First-principles data

With AM05, we obtain for Ba2MgAgAl4 (C2/m) (remark: doubtful: it includes the strain energy of another functional's geometry) an enthalpy of mixing ΔH$_{mix}$ from the R$\bar{3}$m end members BaAgAl$_{2}$ and BaMgAl$_{2}$ of 3.922 meV per atom.